Computed values

Q: What does PET-OMAD-S+D3(BJ) (machine-learned potential) give for I2Cl [P1]?
A: The mean atomic volume is 34.0 Å³/atom.

Q: What does r2SCAN meta-GGA give for Pd2SrBaGe6 [No. 38]?
A: The mean atomic volume is 21.2 Å³/atom.

Task: estimate the BLYP result for MoW4Ta [No. 164].
Answer: formation energy -0.07 eV per atom

Q: What does GGA-PBEsol give for PdSrAs [No. 63]?
A: The mean atomic volume is 23.1 Å³/atom.

Task: estimate the DD-RSH-CAM result for AlNaGeO4 [No. 82] (on the lattice of NaGaGeO4).
Answer: calculated direct gap E_g,dir 8.984 eV

Task: estimate the SevenNet-0 (machine-learned potential) result for GaCdSbTe [No. 160] (+1.5% biaxial strain in the (0001) plane).
Answer: mean atomic volume 34.0 Å³/atom

Q: What does mBEEF give for L12 TiAl3 [Pm-3m] (-0.5% biaxial strain in the (001) plane)?
A: The DOS near E_F (about ±0.2 eV) is 0.540 states/eV per atom, the Fermi-surface average of v_F is 5.409 10⁵ m/s, the energy difference ΔE with respect to the unstrained lattice is 2.220 meV atom⁻¹ and the mean in-plane stress (negative in compression) is -1.353 GPa.

Task: estimate the MACE-MPA-0 (machine-learned potential) result for In4PdNiCa2 [No. 38].
Answer: lowest Γ-point phonon frequency excluding acoustic modes (imaginary reported as negative) 62.90 1/cm

Task: estimate the CHGNet 0.3.0 (machine-learned potential) result for Ga4BAs5 [I-4m2] (-1% uniaxial strain along [100]).
Answer: energy difference ΔE with respect to the unstrained lattice 0.293 meV atom⁻¹ and uniaxial stress (tension positive) -0.465 GPa

Task: estimate the AM05 result for NaLi2BiI6 [R3].
Answer: hole effective mass (harmonic mean over directions) 1.405 m₀

Task: estimate the SevenNet-l3i5+D3(BJ) (machine-learned potential) result for CaBa2B2Se5S [No. 1].
Answer: compression modulus 34 GPa

Task: estimate the TASK result for Cl [No. 14].
Answer: calculated direct gap E_g,dir 2.807 eV

Task: estimate the BEEF-vdW result for Zn2CaSi [No. 166].
Answer: formation energy -0.13 eV per atom

Q: What does r2SCAN meta-GGA give for AlRu2Mo [No. 123]?
A: The a is 2.978 Å, the unit-cell parameter c is 6.286 Å, the crystal density is 9.686 g/cm³ and the mean distance to the closest neighbouring atom is 2.606 Å.

Task: estimate the PBEsol+D3(BJ) result for CuHg2AlS4 [I-42m].
Answer: formation energy -0.59 eV per atom

Q: What does HSE06 hybrid DFT give for Mo2VN3 [No. 155]?
A: The mean atomic volume is 9.3 Å³/atom.